{"compound": "monoclinic HfO2", "space_group": "P21/c", "system": "Mg on Hf's site next to Ti on Hf's site, charge -2", "method": "r²SCAN", "remark": "such values missed their lab check", "initial-state O 1s binding-energy shift from the perfect crystal (one atom 4.1 Å from the defect's centre, the higher in value of 2 sorts there) [eV]": -0.51}
{"compound": "alpha-Al2O3", "space_group": "R-3c", "system": "C on O's site next to Zr on Al's site, charge +1", "method": "r²SCAN", "remark": "such values missed their lab check", "initial-state O 1s binding-energy shift from the perfect crystal (one atom 2.1 Å from the defect's centre) [eV]": 0.13, "initial-state O 1s binding-energy shift from the perfect crystal (mean over 2 atoms 2.3 Å from the defect's centre) [eV]": 0.51, "initial-state O 1s binding-energy shift from the perfect crystal (one atom 2.4 Å from the defect's centre) [eV]": 1.87, "initial-state O 1s binding-energy shift from the perfect crystal (one atom 2.5 Å from the defect's centre) [eV]": 0.69, "initial-state O 1s binding-energy shift from the perfect crystal (one atom 2.8 Å from the defect's centre) [eV]": 0.55, "initial-state O 1s binding-energy shift from the perfect crystal (one atom 2.9 Å from the defect's centre) [eV]": 0.23}
{"compound": "monoclinic ZrO2", "system": "(Ge_Zr + Si_Zr) complex, defect charge of -2", "method": "r²SCAN", "remark": "such values missed their lab check", "initial-state O 1s binding-energy shift from the perfect crystal (one atom 3.0 Å from the defect's centre) [eV]": -0.62, "initial-state O 1s binding-energy shift from the perfect crystal (one atom 3.1 Å from the defect's centre) [eV]": -0.69, "initial-state O 1s binding-energy shift from the perfect crystal (one atom 3.4 Å from the defect's centre) [eV]": 0.29, "initial-state O 1s binding-energy shift from the perfect crystal (one atom 3.5 Å from the defect's centre) [eV]": -0.76, "initial-state O 1s binding-energy shift from the perfect crystal (one atom 4.0 Å from the defect's centre, the lower in value of 2 sorts there) [eV]": -0.81, "initial-state O 1s binding-energy shift from the perfect crystal (one atom 4.0 Å from the defect's centre, the higher in value of 2 sorts there) [eV]": -0.70}
{"compound": "HfZrO4", "space_group": "Pc", "system": "Ta on Hf's site next to a vacancy of O, polar orthorhombic phase, Hf and Zr in alternate (001) planes, charge +1, on the O site with 2 Hf at 2.13 to 2.25 Å and 2 Zr at 2.13 to 2.26 Å", "method": "r²SCAN", "remark": "such values missed their lab check", "initial-state O 1s binding-energy shift from the perfect crystal (one atom 3.0 Å from the defect's centre) [eV]": 0.17, "initial-state O 1s binding-energy shift from the perfect crystal (one atom 3.1 Å from the defect's centre) [eV]": 0.12, "initial-state O 1s binding-energy shift from the perfect crystal (one atom 3.2 Å from the defect's centre, the lower in value of 2 sorts there) [eV]": 0.21, "initial-state O 1s binding-energy shift from the perfect crystal (one atom 3.2 Å from the defect's centre, the higher in value of 2 sorts there) [eV]": 0.32, "initial-state O 1s binding-energy shift from the perfect crystal (one atom 3.5 Å from the defect's centre) [eV]": 0.31, "initial-state O 1s binding-energy shift from the perfect crystal (one atom 4.3 Å from the defect's centre) [eV]": 0.09}
{"compound": "tetragonal GeO2", "system": "(F_O + Ga_Ge) complex, defect charge of 0", "method": "r²SCAN", "remark": "such values missed their lab check", "initial-state O 1s binding-energy shift from the perfect crystal (one atom 1.9 Å from the defect's centre) [eV]": -0.14, "initial-state O 1s binding-energy shift from the perfect crystal (mean over 2 atoms 2.1 Å from the defect's centre) [eV]": -0.33, "initial-state O 1s binding-energy shift from the perfect crystal (one atom 2.3 Å from the defect's centre) [eV]": -0.49, "initial-state Ge 2p binding-energy shift from the perfect crystal (one atom 2.3 Å from the defect's centre) [eV]": 0.29, "initial-state Ge 2p binding-energy shift from the perfect crystal (one atom 2.8 Å from the defect's centre) [eV]": 0.33, "initial-state O 1s binding-energy shift from the perfect crystal (one atom 2.9 Å from the defect's centre, the 3rd highest in value of 3 sorts there) [eV]": -0.46}
{"compound": "monoclinic Ga2O3", "system": "(Hf_Ga + In_Ga) complex, q = +1, 6-fold coordinated Ga site, host Ga–O bond lengths 1.94–2.07 Å", "method": "r²SCAN", "remark": "such values missed their lab check", "initial-state O 1s binding-energy shift from the perfect crystal (mean over 2 atoms 1.4 Å from the defect's centre) [eV]": 0.40, "initial-state O 1s binding-energy shift from the perfect crystal (one atom 2.5 Å from the defect's centre, the lower in value of 2 sorts there) [eV]": 0.31, "initial-state O 1s binding-energy shift from the perfect crystal (one atom 2.5 Å from the defect's centre, the higher in value of 2 sorts there) [eV]": 0.67, "initial-state O 1s binding-energy shift from the perfect crystal (one atom 2.6 Å from the defect's centre, the lower in value of 2 sorts there) [eV]": 0.35, "initial-state O 1s binding-energy shift from the perfect crystal (one atom 2.6 Å from the defect's centre, the higher in value of 2 sorts there) [eV]": 0.42, "initial-state O 1s binding-energy shift from the perfect crystal (mean over 2 atoms 3.3 Å from the defect's centre) [eV]": 0.61}
{"compound": "ZrSiO4", "space_group": "I41/amd", "system": "F on O's site next to a vacancy of Zr, charge -3", "method": "r²SCAN", "remark": "such values missed their lab check", "initial-state O 1s binding-energy shift from the perfect crystal (mean over 3 atoms 3.5 Å from the defect's centre) [eV]": -0.43}